Calculated properties

Compound  Case  Functional  Remark  Result
bare Cu(111) slab  reaction AcOH → OAc* + H* (by O-H scission; AcOH = acetic acid), A = 0.88 nm² per cell  r2SCAN+rVV10  this method missed its lab check on barriers  energy barrier with respect to the adsorbed state 0.68 eV; E_TS relative to the separated reactants 0.01 eV
Si0.5Ge0.5(100)-(2×1), with one H on each dimer atom  reaction Si-H* + SiHCl3 → Si-Cl* + SiH2Cl2, 1.22 nm² cell  ωB97M-V//r2SCAN+rVV10  r2SCAN+rVV10 missed its lab check on barriers; one random arrangement of the alloy  energy barrier with respect to the adsorbed state 1.69 eV; E_TS relative to the separated reactants 1.29 eV
Ru(0001) whose terrace holds 1.0 F atoms per nm²  etch step *RuO2F + *F → RuO2F2(g) (the Ru is an adatom, and takes F from the terrace), surface area of 1.01 nm² per cell  rev-vdW-DF2//r2SCAN+rVV10  not checked against measurements; a higher saddle may lie on the way  reaction barrier 0.36 eV; overall activation energy with desorption included, taken as the largest climb from any state to a later one 4.88 eV
amorphous Si3N4 with 4.3 NH2 and 4.3 NH per nm²  reaction N-H* + HfCl4 → N-HfCl3* + HCl (first ligand exchange), A = 1.16 nm² per surface cell  rev-vdW-DF2//r2SCAN+rVV10  r2SCAN+rVV10 missed its lab check on barriers; a lower path may exist; its edge-sharing tetrahedra may be unusually reactive; one patch of a glass that a learned potential made  activation energy with respect to the adsorbed reactant 1.15 eV; E_TS relative to separated reactants -0.69 eV; reverse barrier from an intermediate 0.25 eV; overall reaction barrier, maximum energy rise from any state to a subsequent state, including product desorption 1.39 eV
α-cristobalite SiO2(101) with 4.9 Q3 silanols (single Si-OH) per nm²  reaction O-H* + Hf(NEt2)4 → O-Hf(NEt2)3* + HNEt2 (first ligand exchange), A = 1.63 nm² per surface cell  r2SCAN+rVV10  this method missed its lab check on barriers; no saddle was found; the barrier from the intact adsorbed state is unknown  ΔE‡ (from the start of the path) 0.00 eV
hydroxylated (-111) surface of monoclinic HfO2, bearing 2.3 terminal and 2.3 bridging OH groups per square nanometre  reaction O-H* + ZnEt2 → O-ZnEt* + C2H6 (first ligand exchange), A = 1.31 nm² per surface cell  r2SCAN+rVV10  this method missed its lab check on barriers; a higher saddle may lie on the way  activation energy with respect to the adsorbed reactant 1.03 eV; E_TS relative to separated reactants -0.57 eV; ΔE‡_rev (adsorbed products) 1.32 eV; overall reaction barrier, maximum energy rise from any state to a subsequent state, including product desorption 1.03 eV
pristine Si–Co–Si trilayer-terminated CoSi2(111)  reaction Hf(NMe2)4 → C8H23HfN4* + H* (by C-H scission; Hf(NMe2)4 = tetrakis(dimethylamido)hafnium), A = 1.10 nm² per cell  optB88-vdW//r2SCAN+rVV10  r2SCAN+rVV10 missed its lab check on barriers  energy barrier with respect to the adsorbed state 1.29 eV; E_TS relative to the separated reactants -1.78 eV
hydroxylated (-111) surface of monoclinic ZrO2, with 4.5 bridging OH groups per nm²  reaction O-H* + RuCpEt(CO)2 → O-RuEt(CO)2* + CpH (RuCpEt(CO)2 = dicarbonyl(cyclopentadienyl)(ethyl)ruthenium), A = 1.33 nm² per cell  HSE06-D3(BJ)//r2SCAN+rVV10  r2SCAN+rVV10 missed its lab check on barriers  energy barrier with respect to the adsorbed state 1.31 eV; E_TS relative to the separated reactants 0.26 eV
NH2/OH/NH-terminated amorphous Si2N2O (1.7, 3.4 and 3.4 groups/nm², respectively)  reaction O-H* + GeH4 → O-GeH3* + H2, A = 1.18 nm² per cell  r2SCAN+rVV10  this method missed its lab check on barriers; its edge-sharing tetrahedra may be unusually reactive; one patch of a glass that a learned potential made; the slab has a lower form  energy barrier with respect to the adsorbed state 1.65 eV; E_TS relative to the separated reactants 1.36 eV
otherwise clean Si(001)-2×1, with one P atom in the nearest like top site that isn't bonded to the site  reaction Cl* + H* → HCl(g) (recombinative desorption) at neighbouring atoms of two dimers in one row (Si-Cl and Si-H), 2.36 nm² cell  rev-vdW-DF2//r2SCAN+rVV10  r2SCAN+rVV10 missed its lab check on barriers; a lower path may exist; no saddle was found  energy barrier 2.43 eV
clean (0001) facet of α-phase Al2O3  reaction H2 → H* + H* (dissociative adsorption), A = 1.37 nm² per surface cell  HSE06-D3(BJ)//r2SCAN+rVV10  r2SCAN+rVV10 missed its lab check on barriers  activation energy with respect to the adsorbed reactant 0.76 eV; E_TS relative to separated reactants 0.51 eV; activation energy of the reverse reaction 1.08 eV
bare Pt(111)  reaction Hacac → C5H7O2* + H* (by C-H scission, with further changes of bonds; Hacac = acetylacetone (enol)), 1.07 nm² cell  rev-vdW-DF2//r2SCAN+rVV10  r2SCAN+rVV10 missed its lab check on barriers; its electronic state is in doubt  energy barrier with respect to the adsorbed state 0.79 eV; E_TS relative to the separated reactants -0.31 eV
amorphous La2Si2O7  reaction La-O + H2O → La-OH + H-O of one molecule with one La-O bond, at one 2.16 Å bond picked for a low transition state, with the attacked La bonded to 6 O, and the leaving O to 3 La at angles of 127° and 138° to the bond  rev-vdW-DF2 on r2SCAN+rVV10 geometries  barely checked against measurements; a learned potential made the glass; other bonds change too; probably about 0.2 eV too low, to judge by coupled cluster on molecules; the search is unsure in glasses with a metal; the attacked bond doesn't fully break; a higher saddle may lie on the way  reaction barrier measured from the molecule's most stable state beside the bond 0.59 eV
bare a-InGaZnO4  reaction MoO2Cl2 → MoO2Cl* + Cl* (dissociative adsorption), in-plane supercell area of 1.16 nm²  RPBE//r2SCAN+rVV10  r2SCAN+rVV10 missed its lab check on barriers; one patch of a glass that a learned potential made  ΔE‡ relative to the adsorbed reactants 0.48 eV; TS energy relative to isolated reactants -0.38 eV; activation barrier for the reverse reaction 0.38 eV
otherwise hydrogen-covered silicon (110) surface  reaction SnH4(g) → SnH3* + H* (dissociative adsorption) at two top atoms that surface each other across a trough (bare Si and bare Si), A = 1.25 nm² per surface cell  r2SCAN+rVV10  this method missed its lab check on barriers; no saddle was found  ΔE‡ (from the start of the path) 0.00 eV
amorphous TiO2 surface bearing 4.1 OH groups per nm²  reaction O-H* + HfI4 → O-HfI3* + HI, A = 1.46 nm² per cell  r2SCAN+rVV10  this method missed its lab check on barriers; one patch of a glass that a learned potential made  energy barrier with respect to the adsorbed state 0.65 eV; E_TS relative to the separated reactants -1.61 eV
clean (100)-oriented TiN surface  reaction MoO2Cl2 → MoO2Cl* + Cl* at a full inhibitor layer of hexafluoroacetylacetone (enol) (bound by Hhfac → C5HO2F6* + ½ H2; 2.8 per nm²), A = 1.78 nm² per cell  rev-vdW-DF2//r2SCAN+rVV10  not checked against measurements; an unconfirmed saddle; its electronic state is in doubt  energy barrier with respect to the adsorbed state 1.03 eV
boron-doped amorphous silica (4 B per 15 Si, Si30B8O72 supercell)  reaction B-O + HF → B-F + H-O of one molecule with one B-O bond, bond with min. E_TS among those tested  PBE0-D3(BJ) on r2SCAN+rVV10 geometries  barely checked against measurements; the glass is a bond-switching model; probably about 0.2 eV too low, to judge by coupled cluster on molecules  reaction barrier measured from the molecule's most stable state beside the bond 0.89 eV
H-terminated Ge(111) (one H per surface Ge atom)  etch step (*Ge)3GeH + HF(g) + HF(g) → (*Ge)3GeF + HF(g) + H2(g) (HF replacing H, with a second HF as the proton's relay), simulation cell of 1.25 nm²  HSE06-D3(BJ)//r2SCAN+rVV10 with a ωB97M-V cluster correction  r2SCAN+rVV10 missed its lab check on barriers  reaction barrier measured from the adsorbed initial state 1.46 eV; TS energy relative to isolated reactants 1.03 eV; ΔE‡_rev (adsorbed products → TS) 1.80 eV
H-covered Si(001)-2×1, strained by −1.5% in its plane  reaction C (second layer) + Si (top layer) → C (top layer) + Si (second layer) (direct exchange between the top two layers; the two bonded atoms swap places directly, with no adatom or vacancy to help), 2.29 nm² cell  HSE06-D3(BJ)//r2SCAN+rVV10 with a ωB97M-V cluster correction  not checked against measurements; a spin crossing wasn't calculated; a structure isn't fully relaxed; its electronic state is in doubt  energy barrier 3.26 eV; activation energy of the reverse reaction 3.51 eV
uncovered GaN (10-10) crystal face  etch step (*Cl)2(*N)GaCl → the surface without it + GaCl3(g) (GaCl3 leaving; once the site has reacted with 3 Cl2), simulation cell of 0.99 nm²  rev-vdW-DF2//r2SCAN+rVV10  not checked against measurements; it's only for a move to another site; the saddle may be that of another motion  activation energy E_a 0.78 eV; reverse barrier from an intermediate 1.69 eV; effective barrier (largest energy rise from an earlier to a later state along the pathway, including desorption) 2.72 eV
5-fold site on the GaF3(01-12) surface  ligand transfer F* + HCl → Cl* + HF, which hands Cl to a top Ga atom (originally bonded to 5 F), surface area of 2.01 nm² per cell  HSE06-D3(BJ)//r2SCAN+rVV10  r2SCAN+rVV10 missed its lab check on barriers; a higher saddle may lie on the way; no saddle was found; the ligand ends on another atom  ΔE‡ relative to the initial state 0.74 eV
clean Si(001)-2×1, with one Sb atom just under the site  reaction BH3(g) → BH2* + H* (dissociative adsorption) at the two atoms of one dimer (bare Si and bare Si), 2.36 nm² cell  RPBE//r2SCAN+rVV10  r2SCAN+rVV10 missed its lab check on barriers; a barrierless path may exist  activation energy with respect to the adsorbed reactant 0.09 eV; E_TS relative to separated reactants -1.37 eV; activation energy of the reverse reaction 0.03 eV